DFT results

compound, symmetry, system, method, result
ilmenite-type CuO3V, "R-3, No. 148", "gap: HSE06, wavelength: 589, thickness: 500", "an independent-particle absorption spectrum (r2SCAN, shifted to HSE06's gap)", calculated energy of the absorption threshold above the fundamental gap 0.03 eV; 589 nm refractive index 3.97; birefringence value (Δn) at λ = 589 nm 0.321
B2BaS4, "P4/nbm, No. 125", temperature: 300, "Boltzmann equation in PET-MAD, on a structure that the potential relaxed and DFT didn't", "average κL at 300 K (MLIP, BTE) 8.03 W/m-K; lattice thermal conductivity along the most conductive direction at 300 K from the Boltzmann transport equation with a machine-learned potential 19.05 W/m-K; smallest principal value of the MLIP-based BTE lattice thermal conductivity tensor at 300 K 2.52 W/m-K; ratio of maximum to minimum directional lattice thermal conductivity at 300 K from the Boltzmann transport equation with a machine learning interatomic potential 7.57; MLIP-BTE average κ_lat at 300 K with no isotope scattering 8.53 W/m-K; phonon ⟨Γ/ω⟩ at 300 K (MLIP, BTE) 1.7 %"